DFT results

Calculations on γ-GeTe (space group Pnma) with PET-OMat-S (machine-learned potential) (remark: doubtful: it includes the strain energy of another functional's geometry) yield an energy relative to the rock-salt phase of -1.39 meV per atom.

Calculations on AgCl (space group F4̄3m) with PBE (remark: doubtful: it includes the strain energy of another functional's geometry) yield an energy relative to the rock-salt phase of -28.18 meV per atom.

Calculations on WC-type NbN (space group P-6m2) with WC (remark: doubtful: it includes the strain energy of another functional's geometry) yield an energy relative to the rock-salt phase of -191.6 meV per atom.

With PBE, we obtain for B3 HfN (remark: doubtful) an energy relative to the rock-salt phase of 250.3 meV per atom.

Calculations on wurtzite LiCl with r2SCAN yield an energy relative to the rock-salt phase of 0.74 meV per atom.

With PBEsol, we obtain for h-BN-type MgO an energy relative to the rock-salt phase of 64.74 meV per atom.

With PET-OMat-S (machine-learned potential), we obtain for PbSe (space group P6₃/mmc) (remark: doubtful: it includes the strain energy of another functional's geometry) an energy relative to the rock-salt phase of 70.27 meV per atom.

With PET-OMAD-S (machine-learned potential), we obtain for GeSe (space group F4̄3m) (remark: doubtful: it includes the strain energy of another functional's geometry) an energy relative to the rock-salt phase of 316.1 meV per atom.

Calculations on α-GeS with LDA yield an energy relative to the rock-salt phase of -14.61 meV per atom.